First-principles data

compound	symmetry	case	functional	electron affinity [eV]
BiGaO3	Pmc2_1	(010) surface plane, 11.8 Å slab	HISS	3.54
BaZnTiSe4	P4/nbm	(100) surface plane, 16.3 Å slab	HSE06	3.76
Rb2CaBr4	C2/m	(001) surface plane, 8.1 Å slab	HSE06	1.33
NaCaCoH6	F-43m	(110) surface plane, 4.9 Å slab	PBEsol	2.21